DFT results

Formula  System  Functional  Remark  ¹⁷O hyperfine coupling (Axx + Ayy + Azz)/3 [MHz]  ¹⁷O anisotropic hfi parameter (A∥ − a)/2 [MHz]  ¹⁷O quadrupolar coupling constant CQ [MHz]  Voronoi atomic spin population ρ [electrons]
monoclinic HfO2  Ag interstitial defect, charge 0, spin 1/2, about C1 symmetry, nucleus: O with 4 Hf at 2.06 to 2.38 Å and 1 Ag at 2.32 Å, 2.32 Å from the atom with the most spin  PBEsol on HSE06 geometries  this charge is never the stable one  -40.8  -9.16  1.07  0.068